At the WC level, rhombohedral Co1 Lu1 Mn1 O4 [R3m, no. 160] (-4.5% (0001) biaxial strain, out-of-plane dimension fixed) shows an electronic density of states near the Fermi level (within about 0.2 eV) of 0.365 states/eV per atom, a spin polarisation near the Fermi level of -78.17 % and a largest local spin magnetic moment μ_spin of 3.402 μB.
At the MS2 level, Ti2NbVN4 [Pmmm] shows an electronic density of states near the Fermi level (within about 0.2 eV) of 0.552 states/eV per atom.
According to DFT-PBEsol, RuCoPtNi [Pmmm] has an electronic density of states near the Fermi level (within about 0.2 eV) of 1.558 states/eV per atom, a mean magnitude of the group velocity on the Fermi surface of 2.745 10⁵ m/s, a spin polarisation near the Fermi level of -6.89 % and a largest local spin magnetic moment μ_spin of 1.536 μB.
At the LDA (VWN) level, trigonal iridium ditelluride shows an electronic density of states near the Fermi level (within about 0.2 eV) of 0.577 states/eV per atom.